DFT results

GGA-PBE predicts that SiGe$_4$C$_3$ [P$\bar{4}$3m] has a cell volume per atom of 14.6 Å³ per atom. r2SCAN+rVV10 predicts that a nanosheet of In$_2$TeSe [R3m] (2-layer stack) has an EA of 4.27 eV. GGA-PBEsol gives a (100) film of KMgBi (about 7 Å thick (on the ordered crystal's own axes)) a lattice constant a of 4.870 Å, a b lattice parameter of 8.349 Å, a mean distance to the closest neighbouring atom of 3.114 Å and a vertical distance between the top and bottom atoms of 5.193 Å. r²SCAN predicts that YSc2N3 [Cmcm] has a cell volume per atom of 14.6 Å³ per atom. GGA-PBEsol gives ScBiAl$_2$O$_6$ [P4$_2$/mcm] a formation energy of -2.65 eV per atom. GGA-PBEsol predicts that BaSrZn$_2$O$_2$S$_2$ [Amm2] has an average distance between Ba and its 4 nearest neighbours of 2.811 Å. PBE0@PBE gives the (010) face of MgCdZn$_2$Te$_4$ [Cm] (film 6.6 angstroms in thickness) a calculated direct gap E$_g$,dir of 3.308 eV. GGA-PBE gives MnCoNi$_2$ [Pmmm] (remark: doubtful) a formation energy of -0.01 eV per atom. r²SCAN predicts that the (100) face of ThOS (thorium oxysulfide) [P4/nmm] (film 5.9 angstroms in thickness) has a valence band maximum below the vacuum level of 5.54 eV. GGA-PBE gives Si8GeCSn6 [Amm2] a density of electronic states g(E) within roughly 0.4 eV on either side of the Fermi level of 0.163 states/eV per atom and a ΔE$_{mix}$ vs. Pmm2 Si$_4$GeSn$_3$ and Pmm2 Si$_4$CSn$_3$ of -6.450 meV per atom. SevenNet-0 (machine-learned potential) predicts that a neutral S-on-Ni antisite (4-fold site) in Ni3S4 [I41/amd] (28-atom cell, S-rich) (remark: doubtful) has an energy of formation of 1.65 eV. HSE06@PBE gives the (001) surface of rock-salt PbSe [Fm-3m] (9.3 Å film) a valence band maximum below the vacuum level of 4.79 eV. PBEsol+D3(BJ) predicts that a neutral Ge-on-Si antisite defect (site 2 of 3) in Si$_3$GeO$_8$ [P1] (24-atom simulation cell, with respect to the elemental phases) (remark: doubtful: it includes the strain energy of another functional's geometry) has an energy of formation of 3.64 eV. rev-vdW-DF2 gives SnGeSeTe [Pm] a cell volume per atom of 27.8 Å³ per atom. mBJ gives a neutral H-site vacancy (site 2 of 2) in LiHS (lithium hydrosulfide) [Pmc2$_1$] (24-atom supercell) a calculated largest spacing between adjacent energy levels near the Fermi level of 2.489 eV and a calculated HOMO-LUMO gap of 2.061 eV. GGA-PBEsol predicts that a neutral C-site vacancy in Ti$_2$HfCN$_2$ [Cm] (24-atom supercell at -1.5% (11$\bar{2}$0) epitaxial strain) has a mean radial displacement of the defect's first coordination shell (positive outward) of 0.061 Å and a maximum change in position of a host atom of 0.093 Å.